Calculated properties

[r2SCAN, for the best-conducting or the mean polarisation] tetragonal ditantalum boride in #140 (remark: above a zero of ε1 at 2.12 eV that is too damped to count): lowest plasmon energy ħω_p (highest-conductivity or averaged polarization) = 22.53 eV
[r2SCAN, for the best-conducting or the mean polarisation] cubic ZrCu5 in #216 (remark: above a zero of ε1 at 0.43 eV that is too damped to count): lowest plasmon energy ħω_p (highest-conductivity or averaged polarization) = 9.99 eV
[r2SCAN, for the best-conducting or the mean polarisation] tetragonal LaFeSi in #129 (remark: above a zero of ε1 at 1.63 eV that is too damped to count): lowest plasmon energy ħω_p (highest-conductivity or averaged polarization) = 14.19 eV
[r2SCAN, for the best-conducting or the mean polarisation] hexagonal molybdenum mononitride in #194 (remark: above a zero of ε1 at 2.66 eV that is too damped to count): lowest plasmon energy ħω_p (highest-conductivity or averaged polarization) = 15.36 eV